Crystal & Case & Functional & Remark & Stable charge state across the Si$_{0.25}$Ge$_{0.75}$ band gap [e] \\
\hline
regular Si-Si bond with added NH near the interface of SiO2 on relaxed Si0.25Ge0.75(001) & in the Si$_{0.25}$Ge$_{0.75}$, 0.7 Å away from interface 2 & TASK & one site in one model; shallow levels aren't counted; a lower structure may be missing & 0.00 \\